DFT results

r2SCAN+rVV10 predicts that a self-supporting (011)-cut sheet of orthorhombic HfO2 (polar space group Pmn2_1, No. 31) made up of 5 layers of cations (orientation given for a 3.4 × 5.1 × 3.8 Å bulk cell, uncapped, face labels follow the film's initial, as-cut polarization) (remark: not checked against measurements; the film left that phase as it relaxed, and what it became depends on the search) has an excess stress per surface in the direction of the 6.81 Å cell edge (positive values tensile) of 6.73 N/m, an excess in-plane normal force per unit width per face perpendicular to the 6.81 Å cell edge (positive in tension) of -1.87 N/m and an absolute in-plane excess shear stress per surface parallel to the 6.81 Å cell edge of 2.00 N/m.